Calculated properties

## BiInAsSb in R3m, on the lattice of BiAlAsSb
PBEsol results
remark: doubtful
average Fermi velocity: 10.34 10⁵ m/s

## hexagonal ordered Si0.5Ge0.5 in P6_3/mmc
AM05 results
average Fermi velocity: 11.65 10⁵ m/s
relative energy E_rel (reference: P3m1 structure): 241.5 meV per atom

## cubic MgAu3 in Pm-3m
LDA results
remark: doubtful
average Fermi velocity: 10.18 10⁵ m/s

## rhombohedral Gd2SeP in R-3m, +1.5% biaxial strain in the (0001) plane, other dimensions held
PBEsol results
average Fermi velocity: 3.769 10⁵ m/s
largest local spin magnetic moment μ_spin: 6.761 μ_B
strain energy: 5.713 meV per atom
mean in-plane stress σ∥ (positive = tensile): 2.654 GPa

## hexagonal InSn in P6_3/mmc
AM05 results
remark: doubtful
average Fermi velocity: 10.66 10⁵ m/s
relative energy E_rel (reference: C222 structure): 65.34 meV per atom

## tetragonal CdAgCu2 in P4/mmm
PBEsol results
remark: doubtful
average Fermi velocity: 11.25 10⁵ m/s

## cubic Ta3Sn in Pm-3m
PBE results
remark: doubtful
average Fermi velocity: 2.917 10⁵ m/s

## NiAs-type MnTe, -3% biaxial strain in the (0001) plane
PBE+rVV10L results
average Fermi velocity: 3.427 10⁵ m/s
largest local spin magnetic moment μ_spin: 3.868 μ_B
measured: unstrained MnTe (NiAs type, P63/mmc): ordered moment = 5 μB (for Mn)

## tetragonal ordered RuGe0.5Si0.5 in P4/mmm, at 8 GPa
BLYP results
average Fermi velocity: 7.781 10⁵ m/s

## CaMgSn2 in P4/mmm, on the lattice of CaZnSn2
PBE results
remark: doubtful
average Fermi velocity: 6.817 10⁵ m/s

## cubic NaIn3 in Pm-3m
rSCAN results
remark: doubtful
average Fermi velocity: 10.29 10⁵ m/s

## hexagonal TiSi in P6_3/mmc
PBEsol results
average Fermi velocity: 3.014 10⁵ m/s
GH: 37.99 GPa
E_VRH: 102.6 GPa
relative energy E_rel (reference: Pnma structure): 439.7 meV per atom
ν (Hill average): 0.351
measured: TiSi (Pnma): Young's modulus = 214.84 GPa

## NiAs-type CrTe
r²SCAN results
remark: doubtful
average Fermi velocity: 4.056 10⁵ m/s

## cubic CoAl3 in Pm-3m, -1.5% uniaxial strain along [111]
PBE results
remark: doubtful
average Fermi velocity: 5.504 10⁵ m/s

## nickeline (NiAs) in P6_3/mmc, at 10 GPa
LDA results
remark: doubtful
average Fermi velocity: 5.960 10⁵ m/s

## NiSe in P42/mmc, +1.5% uniaxial strain along [001]
r2SCAN+SOC results
average Fermi velocity: 1.496 10⁵ m/s

## hcp Au in P63/mmc
r²SCAN results
average Fermi velocity: 13.45 10⁵ m/s
GH: 23.41 GPa
E_VRH: 66.79 GPa
elastic stiffness c11: 189.9 GPa
elastic stiffness c12: 146.8 GPa
elastic stiffness c13: 123.6 GPa
measured: Au (Fm-3m): Young's modulus = 74.5 GPa (polycrystal, cast); Au (fcc, Fm-3m): shear modulus = 27 GPa

## AgCuSn in P3m1, on the lattice of AgCuAl
PBEsol results
remark: doubtful
average Fermi velocity: 10.50 10⁵ m/s

## cubic ordered Cs0.25K0.75 in Fm-3m
r²SCAN results
remark: doubtful
average Fermi velocity: 5.716 10⁵ m/s

## rhombohedral CdMnO2 in R-3m, at 10 GPa
PBE results
average Fermi velocity: 2.434 10⁵ m/s
largest local spin magnetic moment μ_spin: 4.283 μ_B

## tetragonal Hf2PtCu in P4/mmm
r2SCAN+SOC results
average Fermi velocity: 3.685 10⁵ m/s

## hexagonal InBiS2 in P-6m2, at 3 GPa
PBEsol results
average Fermi velocity: 4.119 10⁵ m/s

## trigonal TiS2 in P-3m1, +1.5% biaxial strain in the (0001) plane
PBEsol results
average Fermi velocity: 3.146 10⁵ m/s

## rhombohedral PdIr in R-3m, +2.4% biaxial strain in the (0001) plane
PBEsol results
average Fermi velocity: 4.077 10⁵ m/s
strain energy: 27.28 meV per atom
mean in-plane stress σ∥ (positive = tensile): 12.06 GPa

## cubic Pd2ScHg in Fm-3m
LDA results
remark: doubtful
average Fermi velocity: 5.920 10⁵ m/s

## Sb in Pm-3m, at 6 GPa
PBEsol results
average Fermi velocity: 16.67 10⁵ m/s

## orthorhombic CaCuOSe in Pmmm, on the lattice of CaCuOS
PBE results
average Fermi velocity: 5.956 10⁵ m/s

## tetragonal CuInBi in I4mm
LDA results
remark: doubtful
average Fermi velocity: 8.470 10⁵ m/s

## tetragonal ordered In0.5Ga0.5S in P4/mmm
r²SCAN results
remark: doubtful
average Fermi velocity: 8.522 10⁵ m/s

## IrCu2 in P-3m1
vdW-DF-cx results
remark: doubtful
average Fermi velocity: 4.057 10⁵ m/s

## Ag2CuSn in P3m1
r²SCAN results
remark: doubtful
average Fermi velocity: 10.14 10⁵ m/s

## tetragonal ordered AlAs0.5Sb0.5 in P4/mmm, at 4 GPa
LDA results
remark: doubtful
average Fermi velocity: 6.317 10⁵ m/s